{"formula": "layered hexagonal (held flat) AlN with Y on 8.33% of the cation sites", "case": "clamped to the wurtzite phase's (0001) plane at +3% biaxial strain, one quasi-random Al44Y4N48 cell", "xc": "r²SCAN+rVV10", "remark": "the same calculation in HSE06 missed its lab check", "calculated band gap (counting any defect levels) [eV]": 3.16}
{"formula": "rutile-type TiO₂ with 1 substitutional In on the Ti sublattice and 1 interstitial H per 16-formula-unit cell", "case": "most stable arrangement identified, P1 cell fully relaxed at 0 GPa", "xc": "HSE06 on r²SCAN+rVV10 geometries", "remark": "not checked against measurements; the rutile cell can't hold a distortion that may lower it", "calculated band gap [eV]": 3.51}